* Be4TeS3 (I-42m), temperature: 300: r²SCAN+rVV10 lattice thermal conductivity along the most conductive direction at 300 K (BTE, r2SCAN) 40.33 W/mK, isotope-pure κph at T = 300 K, averaged over directions (BTE, r2SCAN) 45.15 W/mK, relative weight of four-phonon processes in the scattering of heat-conducting phonons at 300 K (r2SCAN Boltzmann transport) 3.5 %, MFP below which phonons contribute 50% of κ_lat at 300 K (r²SCAN, BTE) 246.3 nm, aa component of the lattice thermal conductivity tensor at 300 K (BTE with r2SCAN force constants) 40.33 W/mK, b-axis lattice thermal conductivity at 300 K from the Boltzmann transport equation with r2SCAN 40.33 W/mK
* rhombohedral ScZrB2N (R3m): r2SCAN atomic volume 10.8 Å3/atom
* tetragonal Pt2SeS (P-4m2): HSE06 magnetization M 0.00 μB/atom
* TiSe3 (P21/m): Boltzmann transport at a constant relaxation time (r²SCAN's bands fitted to HSE06's, with spin-orbit coupling) Nv*K* (p = 10²¹ cm⁻³, T = 600 K) 1.6